interstitial H at the coincidence interface of tetragonal MoSi2(110) with TiN(001), 1.06 nm² of interface per solute atom, surface cell ratio 6:12, relative rotation 1.7°, residual TiN strain 2.7% / -3.8% by r²SCAN (remark: not checked against measurements; an idealized interface, with no sites tried inside the TiN) => E_seg at the most stable site, relative to a bulk MoSi2 interstitial site (negative = bound) -1.09 eV
H sitting interstitially at the (211) twin boundary in MoSi2 (C11b structure), minimum-energy interstitial configuration, one solute per 0.85 nm² by r²SCAN (remark: not checked against measurements) => energy change on segregation from an interstitial site in bulk MoSi2 (negative if energetically favourable) -0.71 eV
interstitial N at the coincidence interface of tetragonal MoSi2(110) with Ti(0001), most stable interstitial site, one solute atom per 0.71 nm², matched at 4:9 surface cells, rotated by 0.1°, Ti strained by 2.8% and 2.5% by r²SCAN (remark: not checked against measurements; an idealized interface, with no sites tried inside the Ti) => energy change on segregation from an interstitial site in bulk MoSi2 (negative if energetically favourable) -5.75 eV
interstitial F at the metastable form of the coincidence interface of tetragonal MoSi2(110) with O-terminated α-quartz SiO2(0001), 1.59 nm² of interface per solute atom, surface cell ratio 9:7, relative rotation 19°, residual SiO2 strain 4.4% / 4% by RPBE (remark: not checked against measurements; an idealized interface, with no sites tried inside the SiO2; the partner has distorted; the clean interface may be only metastable) => E_seg at the most stable site, relative to a bulk MoSi2 interstitial site (negative = bound) -6.68 eV
H_i at the tetragonal MoSi2(110)/N-terminated WC-type TaN(0001) coincidence-lattice interface, 0.71 nm² of interface per solute atom, surface cell ratio 4:9, relative rotation 0.1°, residual TaN strain 2.8% / 2.5% by PBEsol (remark: not checked against measurements; an idealized interface, with no sites tried inside the TaN) => E_seg at the most stable site, relative to a bulk MoSi2 interstitial site (negative = bound) -1.72 eV
interstitial N at the coincidence interface of tetragonal MoSi2(110) with bcc Ta(110), 1 solute per 1.06 nm², 3:7 surface unit cell match, twist angle 24.7°, Ta strain 1.4% and -3.1% by RPBE (remark: not checked against measurements; an idealized interface, with no sites tried inside the Ta) => E_seg at the most stable site, relative to a bulk MoSi2 interstitial site (negative = bound) -4.84 eV